First-principles data

compound	symmetry	system	functional	remark	surface energy [J/m2]
Cu1 P15	P2₁/c, monoclinic	(012) facet	r²SCAN	-	0.12
Ca1 Cu4 Pd1	F-43m, cubic	(211) facet	r²SCAN	-	1.37
LuNiIn2	Cmcm	(041) surface, no spin	r²SCAN	-	1.21
F5 K1 Si1	R3m, rhombohedral	(01-18) facet	r²SCAN	-	0.11
Ce2Ni4Al3	Cmce	(021) surface, no spin	r²SCAN	-	1.44
Pb1 Se4 Sr3	Cmcm, orthorhombic	(010) facet	r²SCAN+rVV10	-	0.20
Ca1 Nb2 O4	Cmcm, orthorhombic	(130) facet	r²SCAN	-	1.30
Al1 O4 W1	P2₁/c, monoclinic	(210) facet	r²SCAN+U	-	1.50
Cu3 O4 Ta1	C2/c, monoclinic	(310) facet	r²SCAN+U+rVV10	-	0.89
In2 N12 Sn5 Zn5	Cm, monoclinic	(110) facet	r²SCAN+rVV10	-	1.59
Co2 Ge3 Tb3	Cmcm, orthorhombic	(001) facet	r²SCAN	-	1.23
Mg1 N4 Ta2 Ti1	P-3m1, trigonal	(01-11) facet	r²SCAN	-	2.28
Be2GeSiAs4	I-4	(102) surface	r²SCAN	-	1.00
Cu3 Mn2 O12 Ta2	Pn-3, cubic	(210) facet	r²SCAN+U	perhaps lowered by a distortion	1.62
TaVO4	P-421m	(100) surface	r²SCAN+rVV10	-	1.59
As2Se3	C2/m	(100) surface	r²SCAN+rVV10	-	0.20
Ca1 Hf1 La1 Lu1 O6	Pc, monoclinic	(010) facet	r²SCAN	-	1.27
Ga24 In8 O47 Te1	P1, triclinic	(11-1) facet	r²SCAN	-	0.45
Hf1 Lu2 O4 S5 Zn4	I-4m2, tetragonal	(001) facet	r²SCAN	-	0.83
Ag2 Cu1 O4 V1	Cc, monoclinic	(31-2) facet	r²SCAN	-	0.51
Cs1 La2 Ru1 Te2	P-3m1, trigonal	(11-22) facet	r²SCAN	perhaps lowered by a distortion	0.09
Al1 O3 Ti1	R-3, rhombohedral	(11-23) facet	r²SCAN	-	1.66
Sr5CaCu12Si6Se24	C2	(010) surface	r²SCAN	-	0.23
Ac2AgS	Cmcm	(111) surface	r²SCAN+rVV10	-	0.83